SnIrTe4 (space group C2/m, #12), +4.5% uniaxial strain along [001], other dimensions held; GGA-PBEsol (remark: without LO-TO splitting); top optical phonon: 164 cm-1
CrB (space group Pnma); HSE (remark: without LO-TO splitting); top optical phonon: 822 cm-1
BiZnBaH (space group P3m1, #156); GGA-PBEsol (remark: without LO-TO splitting); top optical phonon: 1212 cm-1
AlCuCsF6 (space group C2, #5), on the lattice of CsAgAlF6; SevenNet-0 (machine-learned potential) (remark: without LO-TO splitting); top optical phonon: 569 cm-1
In2Sc3YN6 (space group P3m1, #156); r²SCAN (remark: without LO-TO splitting); top optical phonon: 636 cm-1
AlIn6P5As2 (space group R3m, #160); r²SCAN (remark: without LO-TO splitting); top optical phonon: 433 cm-1
Al2GaP3 (space group Imm2, #44), at 8 GPa; GGA-PBEsol (remark: without LO-TO splitting); top optical phonon: 489 cm-1
Sn4ZrY (space group F-43m, #216); HSE (remark: without LO-TO splitting); top optical phonon: 203 cm-1